First-principles data

amorphous InZnO_x (In/Zn = 1/2), O atom (bonded to 2 In and 2 Zn; 3.26 Å from the defect) at interstitial H (charge +1; as a hydroxyl; nearest metals Zn at 2.3 Å, In at 2.6 Å, In at 2.8 Å, In at 2.9 Å and Zn at 3.2 Å) by LAK on r2SCAN geometries (remark: such values missed their lab check; a learned potential made the glass; the sign means little, as η is near 1) → electric quadrupole coupling constant C_Q of the O-17 nucleus 1.62 MHz
bare (111) face of copper, reaction MoCl5 → MoCl4* + Cl* at a full inhibitor layer of ethanol (bound by EtOH → C2H5O* + ½ H2; 4.7 per nm²), in-plane cell area 1.48 nm² by rev-vdW-DF2//r2SCAN+rVV10 (remark: not checked against measurements; an unconfirmed saddle; the inhibitors move aside, over an unknown barrier) → transition-state energy relative to the separated reactants -1.70 eV, surface reaction barrier starting from the adsorbed state 0.40 eV, E_TS(inhibited) − E_TS(uninhibited), each at its best site 0.69 eV
cyclic adsorbate cyclo[CH2CH2CH2CH2CH2CH2CH2CH] on a Rh(211) slab by rev-vdW-DF2 (remark: this method missed its lab check) → energy of formation from CH4(g) and H2(g) 4.87 eV
Ti on the Ni site at the coincidence interface between NiAl(110) and O-terminated α-quartz SiO2(0001), Ni-site substitutional solute 0.9 Å off the interface plane, 1 solute per 1.74 nm², 15:8 surface-cell ratio, 30° in-plane rotation, SiO2 under 2.9% and 0.8% strain by DFT (r2SCAN) (remark: not checked against measurements; an idealized interface, with no sites tried inside the SiO2; the partner has distorted) → bulk-to-segregation-site energy difference for the solute, substitutional in bulk NiAl as reference (negative = exothermic segregation) -2.13 eV
OsSi [Pm-3m], random substitution of silicon by osmium, c = 6.1/100 per lattice site, or 12% relative to Si sites only by r2SCAN on PBEsol geometries (remark: run without spin, though such a defect may be magnetic) → approx. Si share of PDOS(E_F) 8 %, approx. Os share of PDOS(E_F) 92 %
amorphous InGaZnO_x (In/Ga/Zn molar ratio 2/1/2), O atom (bonded to 2 In and 2 Zn; 3.67 Å from the defect) (the higher in coupling of 2 such) at interstitial H (charge -1; as H on metal; nearest metals Zn at 1.6 Å, In at 2.0 Å, Zn at 2.8 Å, Zn at 3.5 Å and Zn at 3.6 Å) by DFT (r2SCAN) (remark: such values missed their lab check; a learned potential made the glass; usually not the lowest form at this charge) → electric quadrupole coupling constant C_Q of the O-17 nucleus 3.53 MHz, electric-field-gradient (EFG) asymmetry η 0.59
reaction cymene* → cyclo[C(C(CH3)2)CHCHC(CH3)CHCH]* + H* on Ru(10-11), cymene: p-cymene by harmonic transition-state theory on RPBE//rev-vdW-DF2 → 200 °C forward rate constant, log10(k/s⁻¹) 10.1, 300 °C forward rate constant, log10(k/s⁻¹) 10.6, 400 °C forward rate constant, log10(k/s⁻¹) 10.9, log10 of the backward rate constant in site⁻¹ s⁻¹ at 300 °C and unit coverages 7.5, log10 of the reaction probability per gas-surface collision at 300 °C -3.6
HfO4Zr [P21], F_i center, ordered alloy by r2SCAN with HSE06 band edges (remark: a lower state may be missing; the guest may have taken a host atom's site; a charge may not be stable; the carriers may be the host's own) → most positive stable charge state 3 e
p(2×2) asymmetric-dimer reconstruction of clean Si(100), surface Si atom (bonded to H and 3 Si; 0.5 Å below the adsorbate-free surface's top heavy atom) beside intact adsorbed SiHMe3, coverage 0.85 × 10¹⁴ cm⁻² by PBEsol ΔSCF on r2SCAN+rVV10 geometries (remark: its lab check passed, but had no case like this) → Si 2p3/2 XPS binding energy referred to the vacuum level of the surface before adsorption and calibrated to a single measured peak 104.92 eV, Si 2p3/2 chemical shift referenced to the substrate's own Si 2p3/2 line 0.58 eV
amorphous InGaZnO_x (In/Ga/Zn molar ratio 2/1/1), In atom (neighbours O at 2.04, 2.10, 2.11 and 2.18 Å; nearest metal Zn at 2.94 Å; 2.47 Å from the defect) at an O vacancy (charge +1; the missing O was bonded to 3 In and 1 Zn; nearest metals In at 2.1 Å, Zn at 2.2 Å, In at 2.3 Å, In at 2.5 Å and Ga at 3.3 Å) by DFT (r2SCAN) (remark: a learned potential made the glass; it may ionize in a larger cell; this form is never the stable one in HSE06) → atomic s spin population ρ_s in the PAW sphere 0.010 electrons, atomic p spin population (PAW sphere) 0.002 electrons, n_d↑ − n_d↓ in the atom's PAW sphere 0.000 electrons
GaInO4Zn [P2/m], Si_Ga–V_In, Ga and Zn ordered in rows, charge -1, spin 1/2, on the In site with 6 O at a mean 2.19 Å, about C1 symmetry, nucleus: Si with 4 O at 1.62 to 1.68 Å, part of the defect, 3.82 Å from the atom with the most spin by hybrid DFT (HSE06) → local spin population from Voronoi analysis 0.000 electrons
disordered RuO2 layer on Ru(0001), with 3.8 OH per nm² (a model of ruthenium's native oxide), reaction OH* + BuSH → SBu* + H2O (BuSH = butanethiol), in-plane cell area 1.57 nm² by optB88-vdW//r2SCAN+rVV10 (remark: not checked against measurements; its electronic state is in doubt; one patch of a glass that a learned potential made) → adsorbed-product state energy with respect to the isolated reactants -1.95 eV
slab model of the orthorhombic Pca21 HfO2 (101) surface (free-standing, 8 cation layers), polar axis [001], NH occupying surface O sites at a coverage of 1 per 36 Å² on each face by one-shot HSE06 on r2SCAN+rVV10 orbitals and geometries (remark: not checked against measurements) → polymorph energy of the bulk from which the slab was cut, measured from the monoclinic (P21/c) bulk 71.9 meV per cation
a-Al2O3/a-InGaZnO4 interface with a nearby oxygen vacancy, 5.1 Å into the amorphous Al2O3 from interface 2, total charge 0, reaction: the O vacancy + H2 → 2 H on its cations by hybrid DFT (HSE06) (remark: one path at one site in one model; not checked against measurements) → initial-state energy relative to the isolated neutral site and gas-phase H2 0.86 eV, TS energy referenced to the separated reactants, neutral site and gas-phase H2 1.52 eV, final-state energy on the reaction path, measured from the unreacted neutral site and isolated H2 -0.22 eV
α-cristobalite SiO2(101) with 4.9 single silanols per nm², Cl atom (in Cl4H2NSi2; bonded to Si; Cl-Si 2.05 Å) of the adsorbed product of the step O-Si(SiCl3)Cl2* + NH3 → O-Si(SiCl3)Cl(NH2)* + HCl (earlier: Si2Cl6 binds at O-H and loses Cl as HCl; SiCl3 = trichlorosilyl), coverage 0.61 per nm² by PBEsol ΔSCF on r2SCAN+rVV10 geometries (remark: not checked against measurements; the product may have lower forms) → E_B(Cl 2p3/2) − E_B(Cl 2p3/2, Cl bonded to Si in Si2Cl6 gas) -0.75 eV
Mo(110) (clean surface), ordered monolayer of the phosphonic acid C12H24F3O3P (R-PO(OH)2 → RPO3H* + ½ H2, R = 12,12,12-trifluorododecyl), molecules packed at 3.58 per nm², 1 to a cell by BEEF-vdW on rev-vdW-DF2 geometries (remark: this kind of calculation missed its lab check; such changes were mostly too negative) → change in work function after coating (Δφ) -0.75 eV
polar orthorhombic (Pca21) HfO2 with Si on 6.25% of the cation sites, coherently strained (001) film, +1% biaxial, disorder represented by one Hf30Si2O64 quasirandom cell, single ferroelectric domain, 1-axis long, 3-axis parallel to the fluorite-referenced polarization by DFT (PBEsol) (remark: not checked against measurements; the polar phase is strongly distorted) → piezoelectric stress constant e33 -1.80 C/m2, piezoelectric stress constant e31 -2.62 C/m2, piezoelectric stress constant e32 -1.40 C/m2, piezoelectric stress constant e15 -0.65 C/m2, piezoelectric stress constant e24 0.68 C/m2
amorphous InGaZnO_x (In/Ga/Zn molar ratio 1/4/1), In atom (bonded to 6 O at 2.09 to 2.29 Å), quenched structure 2, no defects by DFT (r2SCAN) (remark: such values missed their lab check, which had only other elements; a learned potential made the glass) → ¹¹⁵In quadrupole coupling C_Q (eQV_zz/h) -182 MHz, electric-field-gradient (EFG) asymmetry η 0.73
GaSb, Mo_Ga center by r2SCAN+rVV10 (remark: this charge state isn't settled) → nearest-neighbour Mo–Sb distance, charge state -1 2.60 Å, Δr(Mo) from the lattice site, q = -1 0.03 Å
polar orthorhombic (Pca21) HfO2 with Zr on 50% of the cation sites, with the dopants filling adjacent cation planes in turn, normal to the polar phase's c axis, stress-free, Hf16Zr16O64 cell, uniform polarization reversal with the polar and spacer layers swapping roles by DFT-LDA (remark: the same calculation in r2SCAN+rVV10 missed its lab check; another path to the same state is lower; real films switch at far lower fields) → theoretical intrinsic coercivity from the steepest slope of the polarization-reversal path, forward 21.6 MV/cm, intrinsic switching field from the maximum slope of the energy path, backward 21.6 MV/cm
the aqueous cleavage of the Si-F bond of Si(OSiH3)3-F (a cluster model of fluorinated SiO2) by OH⁻, 3 further explicit waters, etchant at 1 mol/L, associative path by DLPNO-CCSD(T)/CBS//B3LYP-D4 plus ωB97M-V/SMD solvation (remark: this method missed its lab check) → Gibbs energy change ΔG for forming the prereaction complex from the separated reactants at 25 °C 39.5 kJ mol⁻¹, ΔG(INT) vs. separated reactants (adduct, 25 °C) -19.3 kJ mol⁻¹, ΔG_TS2 relative to the free reactants (Si-F breaking, T = 25 °C) -9.4 kJ mol⁻¹, ΔG(separated reactants → product complex) at 25 °C -23.4 kJ mol⁻¹
GaP, C_Ga center, q = +1 by DFT (PBEsol) → isotropic on-site force constant of C 12.1 eV/Å²
Ni_Rh substitutional defect 0.5 Å beneath the Si-terminated MnP-type RhSi(011) surface, indexed with b < a < c by RPBE on rescaled rev-vdW-DF2 geometries (remark: the same calculation in rev-vdW-DF2 missed its lab check on pure metals) → substitution energy relative to bulk Rh and ferromagnetic bulk Ni 0.53 eV, E_seg (vs. equivalent site 3.3 Å deep, negative when this site is preferred) -0.10 eV
12.5 cat.% Al + 6.25 cat.% Si co-doped tetragonal HfO2 (P42/nmc) with compensating O vacancies on 3.12% of O sites, fully relaxed, single Hf26Al4Si2O62 SQS by DFT (r2SCAN) (remark: not checked against measurements; the tetragonal cell is distorted, and is tetragonal only on average) → min(a_pc, b_pc, c_pc) 4.999 Å, b_pc (a_pc ≤ b_pc ≤ c_pc) 5.024 Å, pseudocubic long-axis length 5.209 Å
atomic bromine (one atom) on a freestanding monolayer h-BN nanosheet with a single B-site vacancy, in the landing configuration by r2SCAN+rVV10 (remark: within the noise) → harmonic wavenumber ν̃ of the 3rd highest guest mode (rigid sheet) 72 cm-1
Sn on Se's site in free-standing monolayer 1T-SnSe2 by dielectric-dependent range-separated hybrid r2SCAN (remark: such values missed their lab check) → (-/2-) CTL above the VBM 2.55 eV, (-/2-) CTL below the CBM -0.18 eV, absolute (-1/-2) transition level (vacuum level = 0) -4.50 eV
fragmentation of gas-phase Zn(SiCl3)Cl⁺ to SiCl3⁺ and neutral ZnCl by ωB97M-V//ωB97X-D3(BJ) (remark: not checked against measurements) → dissociation energy D_0 0.92 eV
rupture of the Zr–N bond of ZrF3-NHZr(OH)3 (a molecular model of the oxidised surface of zirconium nitride) by the OH⁻ anion in water, reactants plus 3 explicit H2O, etchant conc. 1 M, hydrolysis route by ωB97M-V/SMD//B3LYP-D4 (remark: this method missed its lab check; includes the metal's uptake of water; the metal may hold too few waters; forms with a further bridge, which can be much lower, were left out) → relative electronic energy of the pre-reactive complex (separated reactants set to zero) -296.0 kJ mol⁻¹, E_el(TS) − ΣE_el(isolated reactants) for Zr–N cleavage -237.6 kJ mol⁻¹, electronic energy change from the isolated reactants to the product complex -339.1 kJ mol⁻¹
amorphous GaZnO_x (Ga/Zn = 1/5), O atom (bonded to 1 Ga and 2 Zn; 2.92 Å from the defect) at an O vacancy holding one H (charge -1; as H on metal; the missing O was bonded to 4 Zn; nearest metals Zn at 1.4 Å, Zn at 1.6 Å, Zn at 1.8 Å, Zn at 2.2 Å and Zn at 3.6 Å) by HSE06 on r2SCAN geometries (remark: such values missed their lab check; a learned potential made the glass; metals trap two of the electrons, and in HSE06 such forms are almost never as stable as charge +1; the sign means little, as η is near 1) → electric quadrupole coupling constant C_Q of the O-17 nucleus -4.95 MHz
gaseous TiCp(OMe)3, name: (cyclopentadienyl)trimethoxotitanium by ωB97M-V//ωB97X-D3(BJ) (remark: not checked against measurements) → vertical ionisation energy (VIE) 8.69 eV, ionization energy (adiabatic) 7.95 eV, adiabatic electron affinity E_ea 0.70 eV, vertical photodetachment energy of the anion 1.36 eV
amorphous InGaZnO_x (In/Ga/Zn molar ratio 3/1/1), O atom (bonded to 3 In and 1 Zn; 3.36 Å from the defect) at interstitial H (charge -1; as H on metal; nearest metals In at 1.9 Å, In at 2.1 Å, In at 2.9 Å, In at 3.2 Å and In at 3.7 Å) by LAK on r2SCAN geometries (remark: such values missed their lab check; a learned potential made the glass; usually not the lowest form at this charge; includes a lasting rearrangement of the glass) → electric quadrupole coupling constant C_Q of the O-17 nucleus -2.33 MHz
post-reactive complex for ZrF4 + Al(CH3)2Cl → ZrClF3 + Al(CH3)2F (ligand exchange, gas phase), spin-zero state by PBE0-D3(BJ)//ωB97X-D3(BJ) (remark: not checked against measurements) → enthalpy minus the summed enthalpies of the isolated reactants, all at 298 K -132.5 kJ mol⁻¹